Computed values

Crystal & Symmetry & System & Theory & Remark & Result \\
\hline
W2SSe3 & P3m1 & neutral Se-on-S antisite, 24-atom cell, from the pure elements & PBE+D3(BJ) & - & energy of formation 0.5 eV \\
Ag2ZnSnO4 & P-3m1 & point defect Mg_{Ag}, 25% Mg & GGA-PBEsol & doubtful: the average over energy may be far from the value at the Fermi level itself, and can even change the other way & DOS within ~0.4 eV of E_F 0.451 states/eV per atom \\
titanium & - & (0001) film, about 12 Å thick & AM05 & - & vacuum work function 3.3 eV \\
Ta3Al5 & P4/mmm & - & GGA-PBEsol & - & cell parameter a 3.940 Å; unit-cell parameter c 8.263 Å \\
Sc4InAlN6 & Cm & - & GGA-PBEsol & - & cell parameter a 16.26 Å; unit cell dimension b 3.148 Å; unit-cell parameter c 5.419 Å; angle between the a and c axes of the conventional cell 108.9 deg \\
(11-20)-oriented ordered InAs0.5P0.5 surface & P3m1 & 6.3 Å film & r²SCAN & - & electron affinity 4.1 eV \\
MgZn2O3 & P3m1 & point defect Vac_{O}^{×} (site 6 of 6), 48-atom cell & GGA-PBE & - & mean outward displacement of first-shell atoms from the defect site -0.088 Å; max. displacement of host atoms 0.142 Å \\
ordered SnS1.5Te0.5 & R-3m & point defect Vac_{S}^{×}, 24-atom cell, from the pure elements & r²SCAN & doubtful: it includes the strain energy of another functional's geometry & energy of formation 1.5 eV \\
Hf2TeSO10 & Pmc21 & - & SevenNet-l3i5 (machine-learned potential) & - & mean atomic volume 18 Å^3/atom \\
ordered Cd0.5Hg0.5S0.5Se0.5 & P3m1 & - & MACE-MPA-0+D3(BJ) (machine-learned potential) & - & elastic tensor component C44 9.20 GPa; polycrystalline Poisson's ratio ν (Hill average) 0.397; longitudinal acoustic velocity (polycrystalline average) 3.157 km s⁻¹; isotropic aggregate V_S 1.307 km s⁻¹; Debye temperature from elastic constants 146.0 K \\
MoSeTe & P-3m1 & - & PBE+D3(BJ) & - & cell parameter a 3.386 Å; unit-cell parameter c 13.22 Å; ρ_calc 7.651 g/cm3; average nearest-neighbor distance 2.597 Å; average layer spacing d_avg 6.612 Å \\
LiPtF6 & R-3 & point defect Pt_{Li}^{×}, 32-atom cell & GGA-PBEsol & - & mean outward displacement of first-shell atoms from the defect site 0.016 Å; max. displacement of host atoms 0.157 Å \\
LaPt5 & P6/mmm & point defect B_{i}^{×}, 36-atom cell, La-rich & GGA-PBEsol & doubtful & energy of formation 1.4 eV \\
(110)-oriented B19 Mg0.5Cd0.5 surface & - & 5.5 Å film & r²SCAN & doubtful: it includes the strain energy of another functional's geometry & E_surf 0.6 J/m2 \\
GdYSb2 & R-3m & point defect Zr_{Gd}, 1 in 7 & GGA-PBE & - & total spin moment per cell 41.83 μB; largest atomic spin magnetic moment 6.948 μB \\
CaCu5-type LaCu5 & P6/mmm & - & GGA-PBE & - & DOS within ~0.4 eV of E_F 0.615 states/eV per atom \\